First-principles data

a perfect crystal of bcc Mo, pulled normal to (310) at 0 K with the lateral lattice held and no shear, in its smallest cell, which allows no slip, tension positive by r²SCAN -> normal stress under 0% tensile strain -0.1 GPa, normal stress under 3% tensile strain 12.6 GPa, normal stress under 6% tensile strain 22.6 GPa, normal stress under 9% tensile strain 30.6 GPa, normal stress under 12% tensile strain 36.4 GPa, normal stress under 15% tensile strain 39.9 GPa
amorphous Al2O3 with 7.2 OH per nm², Mo(CO)6 adsorbed on a full inhibitor layer of bis(dimethylamino)dimethylsilane (bound by SiMe2(NMe2)2 + H* → SiC4H12N* + C2H7N; 1.8 per nm²), less one molecule per cell,, 1.11 nm² cell by ωB97M-V//r2SCAN+rVV10 (remark: not checked against measurements; one patch of a glass that a learned potential made; the slab has a lower form) -> ΔE_ads for the molecularly adsorbed state (negative = stable) -0.84 eV
gaseous ZrF2(NMe2), name: (dimethylamido)difluorozirconium by binary-encounter-Bethe (BEB) theory on Hartree-Fock orbitals with an ωB97M-V threshold (remark: not checked against measurements; Hartree-Fock's electronic state may differ from DFT's) -> total ionisation cross section σ_ion for 50 eV electrons 11.9 Å², total ionisation cross section σ_ion for 70 eV electrons 13.0 Å², total ionisation cross section σ_ion for 100 eV electrons 13.1 Å², total ionisation cross section σ_ion for 200 eV electrons 11.0 Å², total ionisation cross section σ_ion for 500 eV electrons 6.79 Å², total ionisation cross section σ_ion for 1000 eV electrons 4.20 Å²
gaseous GaCl2(dmp), name: dichloro(3-dimethylaminopropyl)gallium by ωB97M-V without VV10//ωB97X-D3(BJ) (remark: not checked against measurements) -> isotropic static electronic polarizability 18.1 Å^3
GeO2 in the amorphous state, reaction Ge-O + H2 → Ge-H + H-O of one molecule with one Ge-O bond, at one 1.74 Å bond picked as typical, with the attacked Ge bonded to 4 O, and the leaving O to 2 Ge at an angle of 126° to the bond by r2SCAN+rVV10 (remark: a learned potential made the glass; reducing the cations instead may be far more favourable) -> computed Eg(Γ) at the transition state 3.16 eV, computed Γ-point band gap of the product supercell 3.75 eV
N3≡Ga• dangling bond near the SiO2/Al0.25Ga0.75N polar-face interfaces, 0.6 Å into the Al0.25Ga0.75N from interface 1, the metal face, (0001), of Al0.25Ga0.75N against SiO2, total charge 0, reaction: Ga• + H2O → Ga-OH + H by r2SCAN+rVV10 (remark: one path at one site in one model; the released atom ends up bonded, not free; may include a change elsewhere in the stack; the reactants have a lower arrangement; not checked against measurements) -> EIS − E(DB⁰) − E(H2O, gas) -1.70 eV
dissociative electron capture by gaseous FeO(OH) to form the FeO⁻ anion and neutral OH by ωB97M-V//ωB97X-D3(BJ) (remark: not checked against measurements; unsure, as CCSD(T) disagrees; a ground state's spin is unsure; spin-contaminated) -> thermochemical threshold Eth(0 K) 2.19 eV
β-Si3N4, substitutional C impurity at the Si site, charge +1, spin 1/2, about Cs symmetry, nucleus: Si with 4 N at 1.72 to 1.73 Å, 1.72 Å from the atom with the most spin by HSE -> net spin within the atom's Voronoi cell 0.011 electrons, site-projected net spin of s character (PAW sphere) -0.003 electrons, l = 1 component of the spin population in the atom's PAW sphere -0.006 electrons, Nd↑ − Nd↓ in the atom's PAW sphere 0.010 electrons